triclinic Nd6Si4S17 in P-1 by r2SCAN => average Bader charge of Nd 2.02 e, average Bader charge of Si 2.71 e, average Bader charge of S -1.35 e
monoclinic Ti2RhIrSb2 in Pm by r2SCAN => number of electrons in occupied 5s states per Sb atom 1.5, DOS-weighted average of E − E_VBM over occupied Sb 5s states -10.10 eV, number of electrons in occupied 5p states per Sb atom 3.6, DOS-weighted average of E − E_VBM over occupied Sb 5p states -3.58 eV
orthorhombic CaAgAl in Pnma by r2SCAN => closest Ag–Al contact distance 2.67 Å, closest Ca–Ag contact distance 3.08 Å
tetragonal Mg14AgAl in P4/mmm by r2SCAN => L* (CIELAB colour) 96, a* coordinate in CIELAB color space 0.00, CIE b* 0.00, chroma C* 0.00
orthorhombic YAlTiO5 in Pbam by r²SCAN + spin-orbit coupling => valence-band spin splitting 0.00 meV, valence-band spin-splitting strength αv 0.00 eV Å, conduction-band spin splitting 0.00 meV, spin-splitting strength α in the conduction band 0.00 eV Å
Sr4Zr4O11 in P1 by r2SCAN => total magnetic moment per atom 0.00 μ_B/atom
rhombohedral BaAg2PbCl6 in R3 by r²SCAN+rVV10 => E_above_hull 70 meV/atom, cohesive energy per atom 3.50 eV/atom, calculated density 4.64 g cm⁻³, SOC-corrected formation energy -1.514 eV/atom
monoclinic Ba3O2Cl2 in C2/m by r²SCAN+rVV10 => enthalpy of formation -2.89 eV/atom
orthorhombic Ba3Pt4Al4 in Cmcm by r2SCAN => Fermi-level density of states g(EF) in the presence of SOC 0.47 per eV per atom
orthorhombic LaPt5Ge2 in Immm by r2SCAN => enthalpy of formation -0.77 eV/atom
tetragonal Sc2MgRh in P4/mmm by r2SCAN => average volume per atom 20.0 Å³ per atom
orthorhombic Sr2BiGaTe5 in Cmc2_1 by r²SCAN+rVV10 => hole effective mass along the a axis 0.37 m0, effective hole mass along the crystallographic c axis 0.40 m0, b-axis hole effective mass 8.5 m0